{"compound": "elemental silicon-I", "system": "H_i–Ag_Si complex, charge 0, spin 1, about C3v symmetry, nucleus: Si with 3 Si at 2.32 to 2.33 Å and 1 Ag at 2.44 Å, with the most spin, mean of 3 alike", "method": "DD-PBE0 on HSE06 geometries", "remark": "not fully relaxed", "net spin within the atom's Voronoi cell [electrons]": 0.274}
{"compound": "monoclinic zirconium oxide", "system": "Y_Zr–Ge_Zr complex, charge 0, spin 1/2, about C1 symmetry, nucleus: Y with 7 O at 2.16 to 2.59 Å, part of the defect, 4.55 Å from the atom with the most spin", "method": "DD-PBE0 on HSE06 geometries", "remark": "a lower, rearranged state exists", "net spin within the atom's Voronoi cell [electrons]": 0.006}
{"compound": "monoclinic HfO2", "space_group": "P21/c", "system": "Ba on Hf's site next to Nb on Hf's site, charge -2, spin 1/2, about C1 symmetry, nucleus: Ba with 7 O at 2.37 to 2.59 Å, part of the defect, 3.34 Å from the atom with the most spin", "method": "PBEsol on HSE06 geometries", "net spin within the atom's Voronoi cell [electrons]": 0.001}
{"compound": "zinc-blende SiGe", "system": "Ag_Si defect, an ordered alloy, charge -2, spin 1/2, about C1 symmetry, nucleus: Si with 4 Ge at 2.40 Å, 6.04 Å from the atom with the most spin", "method": "r2SCAN on HSE06 geometries", "net spin within the atom's Voronoi cell [electrons]": 0.018}
{"compound": "tetragonal rutile stannic oxide", "system": "Ag_Sn defect, charge -1, spin 1, about D2h symmetry, nucleus: Sn with 6 O at 2.06 to 2.07 Å, 5.86 Å from the atom with the most spin, mean of 12 alike", "method": "DD-PBE0 on HSE06 geometries", "net spin within the atom's Voronoi cell [electrons]": 0.000}
{"compound": "3C-SiC", "space_group": "F-43m", "system": "Au on Si's site, 3C polytype, charge -2, spin 1/2, about Cs symmetry, nucleus: Si with 4 C at 1.82 to 1.90 Å, 1.82 Å from the atom with the most spin", "method": "DD-PBE0 on HSE06 geometries", "net spin within the atom's Voronoi cell [electrons]": 0.001}
{"compound": "3C-gallium(III) phosphide", "system": "Cu_Ga defect, charge -1, spin 1/2, about C1 symmetry, nucleus: P with 4 Ga at 2.36 to 2.38 Å, 5.89 Å from the atom with the most spin, mean of 2 alike", "method": "hybrid DFT (HSE06)", "net spin within the atom's Voronoi cell [electrons]": 0.025, "net s-electron spin within the atom's projector augmented-wave sphere [electrons]": 0.001, "l = 1 component of the spin population in the atom's PAW sphere [electrons]": 0.015}
{"compound": "hafnium zirconate (HfZrO4)", "space_group": "Pc, no. 7", "system": "Sc_Hf defect, polar orthorhombic phase, Hf and Zr in alternate (001) planes, charge 0, spin 1/2, about C1 symmetry, nucleus: Sc with 7 O at 2.11 to 2.32 Å, part of the defect, 2.16 Å from the atom with the most spin", "method": "r2SCAN on HSE06 geometries", "remark": "a lower, rearranged state exists", "net spin within the atom's Voronoi cell [electrons]": -0.012}
{"compound": "alpha-aluminium oxide", "space_group": "R-3c, no. 167", "system": "Mg_Al–C_O complex, charge 0, spin 1/2, about C1 symmetry, nucleus: Al with 6 O at 1.83 to 1.98 Å, 2.88 Å from the atom with the most spin", "method": "PBEsol on HSE06 geometries", "net spin within the atom's Voronoi cell [electrons]": 0.007}
{"compound": "hafnon (hafnium orthosilicate)", "system": "H_i–F_O complex, charge -1, spin 1/2, about C1 symmetry, nucleus: Si with 1 H at 1.47 Å, 3 O at 1.65 to 1.67 Å and 1 F at 1.98 Å, 3.59 Å from the atom with the most spin", "method": "PBEsol on HSE06 geometries", "remark": "this charge is never the stable one", "net spin within the atom's Voronoi cell [electrons]": 0.022}
{"compound": "zircon-type ZrSiO4", "system": "P_Si–F_O complex, charge -1, spin 1/2, about C1 symmetry, nucleus: Si with 4 O at 1.60 to 1.63 Å, 3.65 Å from the atom with the most spin", "method": "r2SCAN on HSE06 geometries", "remark": "this charge is never the stable one", "net spin within the atom's Voronoi cell [electrons]": 0.004}
{"compound": "wurtzite aluminium nitride", "system": "Ti_Al–Mg_Al complex, charge +1, spin 1/2, about Cs symmetry, nucleus: Ti with 4 N at 1.88 to 1.93 Å, part of the defect, 4.99 Å from the atom with the most spin", "method": "DD-PBE0 on HSE06 geometries", "net spin within the atom's Voronoi cell [electrons]": 0.002}
{"compound": "β-gallia", "space_group": "C2/m, no. 12", "system": "Ti_Ga defect, charge 0, spin 1/2, on the Ga site with 6 O at a mean 2.00 Å, about Cs symmetry, nucleus: Ti with 6 O at 1.96 to 2.14 Å, part of the defect and with the most spin", "method": "hybrid DFT (HSE06)", "net spin within the atom's Voronoi cell [electrons]": 0.901, "net s-electron spin within the atom's projector augmented-wave sphere [electrons]": 0.007, "l = 1 component of the spin population in the atom's PAW sphere [electrons]": 0.007, "d-projected spin magnetization within the atom's PAW sphere [electrons]": 0.871}
{"compound": "wurtzite GaN", "space_group": "P63mc", "system": "Rh on Ga's site, charge -1, spin 3/2, about C3v symmetry, nucleus: Rh with 4 N at 2.13 Å, part of the defect and with the most spin", "method": "r2SCAN on HSE06 geometries", "net spin within the atom's Voronoi cell [electrons]": 2.018}